CaRh2GaSn (P4/nmm) by DFT (r2SCAN) => volume-specific absorption cross-section σ_abs/V of a small sphere in H₂O (400–700 nm) 22 μm²/μm³, volume-specific absorption cross-section σ_abs/V of a small sphere in H₂O (700–1350 nm) 5.6 μm²/μm³
CaTi2Pd9 (P4/mmm) by DFT (r2SCAN) => volume-specific absorption cross-section σ_abs/V of a small sphere in H₂O (400–700 nm) 9.9 μm²/μm³, volume-specific absorption cross-section σ_abs/V of a small sphere in H₂O (700–1350 nm) 2.2 μm²/μm³
BaCoAl4Si2 (P4/mmm) by DFT (r2SCAN) => volume-specific absorption cross-section σ_abs/V of a small sphere in H₂O (400–700 nm) 12 μm²/μm³, volume-specific absorption cross-section σ_abs/V of a small sphere in H₂O (700–1350 nm) 5.4 μm²/μm³
Ta2PdS5 (Cmcm) by r2SCAN+rVV10 => volume-specific absorption cross-section σ_abs/V of a small sphere in H₂O (400–700 nm) 9.3 μm²/μm³, volume-specific absorption cross-section σ_abs/V of a small sphere in H₂O (700–1350 nm) 3.4 μm²/μm³
Ti3Au2Al (P4/mmm) by DFT (r2SCAN) => volume-specific absorption cross-section σ_abs/V of a small sphere in H₂O (400–700 nm) 17 μm²/μm³, volume-specific absorption cross-section σ_abs/V of a small sphere in H₂O (700–1350 nm) 6.3 μm²/μm³
Zr2PdZn3 (Fmmm) by DFT (r2SCAN) => volume-specific absorption cross-section σ_abs/V of a small sphere in H₂O (400–700 nm) 14 μm²/μm³, volume-specific absorption cross-section σ_abs/V of a small sphere in H₂O (700–1350 nm) 4.1 μm²/μm³
La3Zn8In3 (Immm) by DFT (r2SCAN) => volume-specific absorption cross-section σ_abs/V of a small sphere in H₂O (400–700 nm) 17 μm²/μm³, volume-specific absorption cross-section σ_abs/V of a small sphere in H₂O (700–1350 nm) 4.0 μm²/μm³
V2WB6 (P6/mmm) by DFT (r2SCAN) => volume-specific absorption cross-section σ_abs/V of a small sphere in H₂O (400–700 nm) 17 μm²/μm³, volume-specific absorption cross-section σ_abs/V of a small sphere in H₂O (700–1350 nm) 2.9 μm²/μm³
TaNb2Mo (I4/mmm) by DFT (r2SCAN) => volume-specific absorption cross-section σ_abs/V of a small sphere in H₂O (400–700 nm) 12 μm²/μm³, volume-specific absorption cross-section σ_abs/V of a small sphere in H₂O (700–1350 nm) 4.5 μm²/μm³
Fe2IrSi (Immm) by DFT (r2SCAN) => volume-specific absorption cross-section σ_abs/V of a small sphere in H₂O (400–700 nm) 14 μm²/μm³, volume-specific absorption cross-section σ_abs/V of a small sphere in H₂O (700–1350 nm) 5.4 μm²/μm³
La2Pd5Zn12 (R-3m) by DFT (r2SCAN) => volume-specific absorption cross-section σ_abs/V of a small sphere in H₂O (400–700 nm) 22 μm²/μm³, volume-specific absorption cross-section σ_abs/V of a small sphere in H₂O (700–1350 nm) 3.6 μm²/μm³
YVSn (P4/nmm) by DFT (r2SCAN) => volume-specific absorption cross-section σ_abs/V of a small sphere in H₂O (400–700 nm) 15 μm²/μm³, volume-specific absorption cross-section σ_abs/V of a small sphere in H₂O (700–1350 nm) 5.6 μm²/μm³
Y5PdIn2 (Pbam) by DFT (r2SCAN) => volume-specific absorption cross-section σ_abs/V of a small sphere in H₂O (400–700 nm) 23 μm²/μm³, volume-specific absorption cross-section σ_abs/V of a small sphere in H₂O (700–1350 nm) 6.0 μm²/μm³
HfPt5Zn4 (P4/mmm) by DFT (r2SCAN) => volume-specific absorption cross-section σ_abs/V of a small sphere in H₂O (400–700 nm) 23 μm²/μm³, volume-specific absorption cross-section σ_abs/V of a small sphere in H₂O (700–1350 nm) 4.7 μm²/μm³
Ca3Au2Ge4 (C2/m) by DFT (r2SCAN) => volume-specific absorption cross-section σ_abs/V of a small sphere in H₂O (400–700 nm) 15 μm²/μm³, volume-specific absorption cross-section σ_abs/V of a small sphere in H₂O (700–1350 nm) 7.4 μm²/μm³
BaMgCu2Si2 (P-3m1) by DFT (r2SCAN) => volume-specific absorption cross-section σ_abs/V of a small sphere in H₂O (400–700 nm) 15 μm²/μm³, volume-specific absorption cross-section σ_abs/V of a small sphere in H₂O (700–1350 nm) 11 μm²/μm³
PaCuPO (P4/nmm) by DFT (r2SCAN) => volume-specific absorption cross-section σ_abs/V of a small sphere in H₂O (400–700 nm) 16 μm²/μm³, volume-specific absorption cross-section σ_abs/V of a small sphere in H₂O (700–1350 nm) 5.5 μm²/μm³
TiNi7 (P-6m2) by DFT (r2SCAN) => volume-specific absorption cross-section σ_abs/V of a small sphere in H₂O (400–700 nm) 11 μm²/μm³, volume-specific absorption cross-section σ_abs/V of a small sphere in H₂O (700–1350 nm) 4.0 μm²/μm³
LaPd4Se2 (P42/mnm) by DFT (r2SCAN) => volume-specific absorption cross-section σ_abs/V of a small sphere in H₂O (400–700 nm) 16 μm²/μm³, volume-specific absorption cross-section σ_abs/V of a small sphere in H₂O (700–1350 nm) 4.0 μm²/μm³
YScGa4 (Immm) by DFT (r2SCAN) => volume-specific absorption cross-section σ_abs/V of a small sphere in H₂O (400–700 nm) 13 μm²/μm³, volume-specific absorption cross-section σ_abs/V of a small sphere in H₂O (700–1350 nm) 6.4 μm²/μm³
Y4Ag3Au (P4/mmm) by DFT (r2SCAN) => volume-specific absorption cross-section σ_abs/V of a small sphere in H₂O (400–700 nm) 34 μm²/μm³, volume-specific absorption cross-section σ_abs/V of a small sphere in H₂O (700–1350 nm) 7.0 μm²/μm³
PdGa2 (Cmce) by DFT (r2SCAN) => volume-specific absorption cross-section σ_abs/V of a small sphere in H₂O (400–700 nm) 17 μm²/μm³, volume-specific absorption cross-section σ_abs/V of a small sphere in H₂O (700–1350 nm) 3.0 μm²/μm³
La2RuAuIn (P2_1/m) by DFT (r2SCAN) => volume-specific absorption cross-section σ_abs/V of a small sphere in H₂O (400–700 nm) 15 μm²/μm³, volume-specific absorption cross-section σ_abs/V of a small sphere in H₂O (700–1350 nm) 4.9 μm²/μm³
La2HfIn9 (P4/mmm) by DFT (r2SCAN) => volume-specific absorption cross-section σ_abs/V of a small sphere in H₂O (400–700 nm) 15 μm²/μm³, volume-specific absorption cross-section σ_abs/V of a small sphere in H₂O (700–1350 nm) 3.8 μm²/μm³
Zr5Pb3As (P63/mcm) by DFT (r2SCAN) => volume-specific absorption cross-section σ_abs/V of a small sphere in H₂O (400–700 nm) 13 μm²/μm³, volume-specific absorption cross-section σ_abs/V of a small sphere in H₂O (700–1350 nm) 4.7 μm²/μm³
FeGaAl (I4mm) by DFT (r2SCAN) => volume-specific absorption cross-section σ_abs/V of a small sphere in H₂O (400–700 nm) 6.9 μm²/μm³, volume-specific absorption cross-section σ_abs/V of a small sphere in H₂O (700–1350 nm) 2.3 μm²/μm³
YTaFe (P4/nmm) by DFT (r2SCAN) => volume-specific absorption cross-section σ_abs/V of a small sphere in H₂O (400–700 nm) 12 μm²/μm³, volume-specific absorption cross-section σ_abs/V of a small sphere in H₂O (700–1350 nm) 5.0 μm²/μm³
Sr2IrCu3Ge4 (P-4m2) by DFT (r2SCAN) => volume-specific absorption cross-section σ_abs/V of a small sphere in H₂O (400–700 nm) 28 μm²/μm³, volume-specific absorption cross-section σ_abs/V of a small sphere in H₂O (700–1350 nm) 4.3 μm²/μm³
Ni2IrPdSi2 (P4mm) by DFT (r2SCAN) => volume-specific absorption cross-section σ_abs/V of a small sphere in H₂O (400–700 nm) 13 μm²/μm³, volume-specific absorption cross-section σ_abs/V of a small sphere in H₂O (700–1350 nm) 3.9 μm²/μm³
Pd5AlP (P4/mmm) by DFT (r2SCAN) => volume-specific absorption cross-section σ_abs/V of a small sphere in H₂O (400–700 nm) 15 μm²/μm³, volume-specific absorption cross-section σ_abs/V of a small sphere in H₂O (700–1350 nm) 3.1 μm²/μm³
NdGeSi (Imma) by DFT (r2SCAN) => volume-specific absorption cross-section σ_abs/V of a small sphere in H₂O (400–700 nm) 16 μm²/μm³, volume-specific absorption cross-section σ_abs/V of a small sphere in H₂O (700–1350 nm) 4.2 μm²/μm³
Ca2LaZn2Ga2 (R-3m) by DFT (r2SCAN) => volume-specific absorption cross-section σ_abs/V of a small sphere in H₂O (400–700 nm) 27 μm²/μm³, volume-specific absorption cross-section σ_abs/V of a small sphere in H₂O (700–1350 nm) 6.0 μm²/μm³